Computed values

When tetragonal AgCu₃In₅ [I4̄m2] is calculated with r2SCAN, the formation energy is 0.0 eV per atom.
In the lab, AsCu3Se4 (I-42m) shows a formation enthalpy of -157.2 kJ/mol (298 K, EMF). When orthorhombic AsCu₃Se₄ [Pmn2₁] is calculated with r2SCAN (remark: doubtful: it includes the strain energy of another functional's geometry), the formation energy is -0.2 eV per atom.
When FeGe2F6 [P-1] is calculated with r²SCAN+rVV10 (remark: doubtful: it includes the strain energy of another functional's geometry), the formation energy is -2.3 eV per atom.
As measured, CdSiAs2 (I-42d) has a formation enthalpy of -74.5 kJ/mol. When chalcopyrite cadmium silicon diarsenide is calculated with SCAN, the formation energy is -0.2 eV per atom.
We ran PBEsol on Ag2Au6BiSb [C2] and found that its formation energy is 0.0 eV per atom.
We ran vdW-DF-cx on tetragonal CoNi₂PtW₂ [P4mm] (remark: doubtful: it includes the strain energy of another functional's geometry) and found that its formation energy is 0.0 eV per atom.
We ran r2SCAN on RuTi4Al5 [P4/mmm] and found that its formation energy is -0.5 eV per atom.
We ran BEEF-vdW on Lu2Ni2O7 [Fd-3m] and found that its formation energy is -2.0 eV per atom.
When hexagonal C₂GaNiV₄ [P6̄m2] is calculated with RPA@r²SCAN, the formation energy is -0.4 eV per atom.
When orthorhombic PdTa₃ [Cmmm] is calculated with SCAN (remark: doubtful: it includes the strain energy of another functional's geometry), the formation energy is -0.2 eV per atom.
When HfN (Fm-3m) is measured, the formation enthalpy is -88.2 kcal/mol (B1, 298 K). We ran PET-OMat-S (machine-learned potential) on rock-salt hafnium(III) nitride [Fm3̄m] and found that its formation energy is -1.8 eV per atom.
When tetragonal calcium thioaluminate [I422] is calculated with MS2, the formation energy is -1.5 eV per atom.
We ran PBEsol on tetragonal Bi₃La₂PtRh₄ [P4̄m2] and found that its formation energy is -0.5 eV per atom.
We ran HSE06 on trigonal CoRh₅ [P3̄m1] (remark: doubtful) and found that its formation energy is 0.0 eV per atom.
When tetragonal AgMgP [P4/nmm] is calculated with PET-OMat-S (machine-learned potential), the formation energy is -0.3 eV per atom.
When Mn2Co3Ge [P-3m1] is calculated with MACE-MPA-0 (machine-learned potential), the formation energy is -0.2 eV per atom.